Simulation summary

Calculations on the Ni adatom defect in free-standing monolayer h-BN with r2SCAN+rVV10 (remark: such values missed their lab check) yield a transition level above valence band (+1/0) of 0.95 eV, a transition level relative to the vacuum level (+1/0) of -5.09 eV, a transition level above valence band (0/-1) of 4.11 eV and a transition level relative to the vacuum level (0/-1) of -1.93 eV. With r2SCAN+rVV10, we obtain for antipolar orthorhombic HfO2 (Pbca) with 3.12% N substitution on the anion sublattice and 1.56% compensating vacancies on the O sublattice (variable-cell relaxation to zero stress, Hf32O61N2 supercell) a volume per cation site of 33.02 Å³. Calculations on the gas-phase ligand exchange Ti(N(CH3)2)4 + Si2H6 → TiH(N(CH3)2)3 + CH3N(CH3)SiH2SiH3 with r2SCAN-D4//ωB97X-D3(BJ) (remark: not checked against measurements; the saddle lies below the separated products) yield an activation enthalpy at 298 K (from separated reactants, singlet path) of 39.7 kJ/mol. Calculations on the etch step (*Ge)2GeCl2 + HCl(g) → (*Ge)GeCl3 + *GeH (HCl breaking the Ge-Ge back bond; once the site has reacted with 1 HCl) on Ge(111), with one Cl on each top Ge atom (1.25 nm² cell) with r2SCAN+rVV10 (remark: includes the strain of a crowded layer; other bonds change too; the product isn't quite the equation's) yield a zero-point correction to the reaction energy (from the separated reactants to the product) of 0.01 eV. Calculations on MoO2Cl2 adsorbed on a full inhibitor layer of butyl(dimethylamino)dimethylsilane (bound by SiMe2(nBu)(NMe2) + H* → SiC6H15* + C2H7N; 2.1 per nm²) on amorphous SiO2 with 4.1 OH per nm² (1.45 nm² cell, gas at 10 Pa) with transition-state theory on ωB97M-V//r2SCAN+rVV10 (remark: not checked against measurements; one patch of a glass that a learned potential made; the slab has a lower form; with estimated vibrations) yield a log10 of the equilibrium fractional coverage by the intact molecule, ignoring reactions (400 °C) of -9.1. With r2SCAN+rVV10 on rev-vdW-DF2 geometries, we obtain for an ordered monolayer of the thiol C4H10S (R-SH → RS* + ½ H2, R = butyl) on unmodified nickel (111) (molecules packed at 3.85 per nm², 1 to a cell) (remark: not checked against measurements) a reaction energy per molecule (from the uncoated surface and the gas, negative if favourable) of -2.08 eV and a work function of the uncoated surface of 5.01 eV. With RPBE, we obtain for zirconium at the Σ11 (332)[1-10] symmetric tilt boundary of body-centered cubic Mo (area per solute atom of 0.93 nm²) (remark: the same calculation in r2SCAN missed its lab check) a segregation energy from a substitutional site in bulk Mo (negative if bound) (most stable site) of -0.72 eV. With PBE0-D3(BJ), we obtain for the gas-phase reaction ZrCl3(StBu) → ZrCl3(SH) + Me2C=CH2 (remark: not checked against measurements) an activation enthalpy at 298 K (one step) of 153.6 kJ/mol and an activation entropy at 298 K and 1 bar (one step) of 21 J/(mol K). Calculations on pseudomorphic Os on Pd(111) with rev-vdW-DF2 (remark: the same calculation in r2SCAN+rVV10 missed its lab check on wetting) yield an energy per atom to add monolayer 1 from the unstrained bulk metal (negative if it wets) of 1.05 eV, an energy per atom to add monolayer 2 from the unstrained bulk metal of -0.29 eV, an energy per atom to add monolayer 3 from the unstrained bulk metal of -0.01 eV, a change in surface energy from the first monolayer, against the bulk metal of 2.54 J/m², a binding energy per atom of the first monolayer against free atoms (positive if bound) of 7.66 eV and an energy per atom to bury the first monolayer under the substrate's top layer of -0.62 eV. Calculations on interstitial Al in ZrO2 (space group P42/nmc) (with the pure elements as reservoirs) with HSE (remark: a lower state may be missing; not checked against measurements) yield a formation energy with Fermi level in mid gap of -1.89 eV, a most stable charge with Fermi level in mid gap of 3 e, a formation energy with Fermi level at valence band top (charge +3) of -10.49 eV and a formation energy with Fermi level at valence band top (charge +1) of -0.41 eV. Calculations on the fcc Cu(111)/Ta-terminated rocksalt TaN(111)/fcc Cu(111) heterostructure with a TaN thickness of 15 atomic planes (lowest layer named first, shared in-plane supercell holding 13:9:13 surface cells, peak strain 1.5%, angle between close-packed rows across the lower interface 14°, across the upper 14°, metal on the two sides in twinned orientations) with r²SCAN (remark: an idealized interface) yield an interlayer spacing (between the lower Cu and the TaN) of 2.11 Å, a shortest Cu-N distance (between the lower Cu and the TaN) of 3.30 Å and a shortest Cu-Ta distance (between the lower Cu and the TaN) of 2.55 Å. Calculations on the reaction Ru(tmm)(CO)3 → Ru(tmm)(CO)2* + CO (Ru(tmm)(CO)3 = tricarbonyl(trimethylenemethane)ruthenium) at a full inhibitor layer of dichlorodimethylsilane (bound by SiMe2Cl2 + H* → SiC2H6Cl* + HCl; 2.6 per nm²), less one molecule per cell, on amorphous Si3N4 film surface with NH2 and NH site densities of 4.3 and 4.3 nm⁻², respectively (A = 1.16 nm², P = 10 Pa) with transition-state theory on rev-vdW-DF2//r2SCAN+rVV10 (remark: not checked against measurements; an unconfirmed saddle; its edge-sharing tetrahedra may be unusually reactive; one patch of a glass that a learned potential made; the slab has a lower form; with estimated vibrations) yield a Arrhenius activation energy of the reaction from the adsorbed state (250 °C) of 1.85 eV, a log10 of the rate constant of the reaction from the adsorbed state in s⁻¹ (250 °C) of -4.4, a log10 of the reverse rate constant in s⁻¹ (250 °C) of 8.4 and a log10 of the reaction probability per collision (250 °C) of -18.0. Calculations on the (110) SF in molybdenum silicide MoSi2 (space group I4/mmm) (R = 1/4[1-11], in-plane biaxial strain ε = +2%) with PBEsol on r2SCAN geometries (remark: the same calculation in r2SCAN missed its lab check) yield a fault energy of 187 mJ/m². Calculations on an O vacancy with added F near the interface of amorphous HfO2 on amorphous InGaZn4O7 (2.7 Å into the amorphous InGaZn4O7 from interface 1) with HSE (remark: one site in one model; shallow levels aren't counted) yield a stable charge across the gap of amorphous InGaZn4O7 of 1 e. Calculations on the (111) coherent twin boundary in gallium antimonide GaSb (space group F-43m) (rotation twin, 2% biaxial tensile strain in the plane) with PBEsol on r2SCAN geometries (remark: not checked against measurements) yield a fault energy of 27.4 mJ/m². With PBEsol + Boltzmann transport with a constant relaxation time, we obtain for PdTeI (space group P42/mmc) (r2SCAN structure) (remark: the same calculation in r2SCAN missed its lab check on Hall coefficients for a constant mean free path; without dispersion, so weakly bound layers or chains may lie too far apart; so anisotropic that a polycrystal's value can lie far from the mean) an ordinary weak-field Hall coefficient at 295 K (negative if electron-like) (field along a) of -1.07 ×10⁻¹⁰ m³/C, an ordinary weak-field Hall coefficient at 295 K (negative if electron-like) (field along c) of -80.6 ×10⁻¹⁰ m³/C and an ordinary weak-field Hall coefficient at 295 K (negative if electron-like) (averaged over directions) of -27.6 ×10⁻¹⁰ m³/C. Calculations on H2O* dissociation to OH* and H* on the PhEt-covered Ru(0001) surface (1.3 PhEt/nm²) (1.59 nm² cell, PhEt: ethylbenzene) with harmonic transition-state theory on optB88-vdW//rev-vdW-DF2 (remark: the same calculation in rev-vdW-DF2 missed its lab check on clean surfaces' barriers; any barrier to entering the layer is left out) yield a log10 of the reaction probability per collision from the gas (300 °C, if the layer doesn't block it) of -2.2. With ωB97X-D3(BJ), we obtain for gaseous BCl2(NEtMe)⁻ (doublet, anion of: dichloro(ethylmethylamino)borane) (remark: the ion is at best metastable) a B-Cl distance (center to ligand) of 1.889 Å, a B-N distance of 1.484 Å, a Cl-B-Cl angle of 110 degrees and a Cl-B-N angle of 113 degrees. With r²SCAN, we obtain for InP (F-43m) at a substitutional Be doping level of 6.1×10²⁰ cm⁻³ (In-site dopant fraction x = 3.12%) (periodically repeated neutral impurity, at the pure host's r2SCAN+rVV10 lattice constants, SOC not included) (remark: not checked against measurements) a Fermi level below the valence band edge (undoped host with as many holes in jellium) of 0.175 eV. With PBE0-D3(BJ), we obtain for gaseous MgCl(NCO) a dipole moment of 1.35 D, a HOMO energy of -8.33 eV, a calculated HOMO-LUMO gap of 6.59 eV, a zero-point energy of 38.9 kJ/mol, a standard entropy at 298 K of 312 J/(mol K) and a harmonic wavenumber of the strongest infrared band of 2364 cm-1. With PBEsol ΔSCF on r2SCAN+rVV10 geometries, we obtain for a Cl atom (bonded to Mo; one of 2 alike) of intact adsorbed MoO2Cl2 on (2×1)-reconstructed Si(100) surface with one Si–NH2 and one Si–H per dimer, all Si–NH2 on the same side of the row (areal coverage of 0.85 per square nanometer) (remark: not checked against measurements; at best metastable, as a reacted form is lower) a core-level Cl 2p3/2 binding-energy shift (relative to Cl bonded to Mo in gaseous MoO2Cl2) of -4.01 eV. With r2SCAN+rVV10, we obtain for a full inhibitor layer of acetylacetone (enol) (bound by Hacac + OH* → C5H7O2* + H2O) on disordered RuO2 on Ru(0001) with an OH density of 3.8 nm⁻² (ruthenium native-oxide model) (2.5 molecules per nm² in a 1.57 nm² surface cell) (remark: one patch of a glass that a learned potential made; sensitive to the site) a mean length of the O-Ru bonds to the surface of 2.07 Å, a mean Bader charge of a molecule's largest adsorbed fragment of -0.52 e and a change in the cell's dipole moment from the uninhibited surface (positive if its positive end points outward) of 1.39 e Å. With HSE06 ΔSCF on r2SCAN+rVV10 geometries, we obtain for a C atom (in C2H5; bonded to 2 H and C, and to Al of the surface) of reacted ZnEt2 (split into C2H5Zn (on O) and C2H5 (on Al)) on a-Al2O3 with OH coverage of 7.2 nm⁻² (areal coverage of 0.45 per square nanometer) (remark: its lab check passed, but had no case like this; one small patch, and a learned potential made the glass; the surface is metastable, as it has a lower form; other products may be lower) a core-level C 1s binding energy (from the vacuum level of the adsorbate-free surface, calibrated to one measured line) of 288.10 eV. With r2SCAN+rVV10, we obtain for isolated Sn atom on defective free-standing ML 1H-MoS2 (one V_S, upper S sublayer) (at the first-order saddle point of the penetration path) a height above the sheet's mid-plane of -0.72 Å, a Bader charge of Sn of 0.60 e, a Hirshfeld moment of Sn of 0.06 μB, a net spin moment of 0 μB, a shortest Sn-S distance of 2.31 Å and a shortest Sn-Mo distance of 2.60 Å. Calculations on the reaction Ni(dmap)2(g) + 2/3 Si3H8(g) → NiSi2(s) + CH3N(CH3)CH2C(CH3)O(g) + CH3CHCH2(g) + CH3NCH2(g) + 8/3 H2(g) + H2O(g) (dmap: 1-dimethylamino-2-propoxide) with RPBE//rev-vdW-DF2 (remark: this method missed its lab check, putting depositions too far uphill) yield an electronic reaction energy of -0.94 eV, a reaction free energy with each gas at 1 bar (200 °C) of -5.07 eV, a reaction free energy with each gas at 1 bar (300 °C) of -5.84 eV and a reaction free energy with each gas at 1 bar (400 °C) of -6.61 eV. Calculations on the reaction H* + H* → H2(g) (recombinative desorption) at two bonded surface atoms (Si-H and Ge-H) on hydrogen-terminated Si(110) surface (slab model with a 1.25 nm² lateral cell) with rev-vdW-DF2//r2SCAN+rVV10 (remark: not checked against measurements; other bonds change too; the surface rearranged as it relaxed) yield a reaction energy (to the separated products) of 1.52 eV, a reaction energy (to the adsorbed products, before desorption) of 1.46 eV and a desorption energy of the gaseous product of 0.06 eV. Calculations on an O atom (bonded to C, and to Ir of the surface) of intact adsorbed CoCp(CO)2 on Ir(111) (clean surface) (areal coverage of 0.98 per square nanometer) with r2SCAN ΔSCF on r2SCAN+rVV10 geometries (remark: not checked against measurements; partly dissociated, with a bond stretched by over 18%; at best metastable, as a reacted form is lower) yield a core-level O 1s binding-energy shift (relative to O bonded to C in gaseous CoCp(CO)2, after adding the adsorbate-free surface's work function) of -3.07 eV, an initial-state part of the O 1s shift (relative to O bonded to C in gaseous CoCp(CO)2, after adding the adsorbate-free surface's work function) of 0.28 eV and a final-state (screening) part of the O 1s shift (relative to O bonded to C in gaseous CoCp(CO)2, after adding the adsorbate-free surface's work function) of -3.35 eV. With PW6B95-D3(BJ)//ωB97X-D3(BJ), we obtain for the reactant complex (RC) of the oxidative addition CuI(g) + NH3(g) → CuH(NH2)I(g) (calculated as a singlet) (remark: not checked against measurements) an enthalpy at 298 K relative to the separated reactants of -142.8 kJ/mol. With RPBE//rev-vdW-DF2, we obtain for an adlayer of tmeda on Al/Ni-terminated NiAl(110) (0.94 nm² cell, tmeda: tetramethylethylenediamine) (remark: not checked against measurements) a mean adsorption energy per adsorbate (negative if bound) (1.1 per nm²) of 0.15 eV and a mean adsorption energy per adsorbate (negative if bound) (2.1 per nm²) of 0.31 eV. With r²SCAN, we obtain for interstitial Ti (Ti_i) in LiNbO3-type LiTaO3 (remark: the guest may have taken a host atom's site) a distance from the Ti atom to its nearest neighbour, O (charge +4) of 1.90 Å, a distance from the Ti atom to its nearest neighbour, O (charge +3) of 2.00 Å, a distance from the Ti atom to its nearest neighbour, O (charge +1) of 2.06 Å and a distance from the Ti atom to its nearest neighbour, O (charge 0) of 2.08 Å. Calculations on Rh(CH3C(O)CHC(CH2)O) adsorbed on Si-terminated MnP-type RhSi(011) (axes b < a < c) with optB88-vdW//rev-vdW-DF2 (remark: the same calculation in rev-vdW-DF2 missed its lab check) yield a formation energy (against Rh(s), CH4(g), H2O(g) and H2(g)) of 4.13 eV. With LAK on r2SCAN geometries, we obtain for an O atom (neighbours Ga at 1.83 Å (which has 4 O), Zn at 1.97 Å (4 O), In at 2.16 Å (4 O); 4.45 Å from the defect) at an O vacancy holding one H (charge 0; as H on metal; the missing O was bonded to 1 In, 1 Ga and 2 Zn; nearest metals Ga at 1.6 Å, Zn at 1.9 Å, In at 2.6 Å, Zn at 2.6 Å and Zn at 3.6 Å) in amorphous phase of In-Ga-Zn-O with 1:3:2 cation stoichiometry (remark: a learned potential made the glass; it may ionize in a larger cell; this form is never the stable one in HSE06) a net s spin on the atom (in its PAW sphere) of 0.009 electrons and a net p spin on the atom (in its PAW sphere) of 0.060 electrons.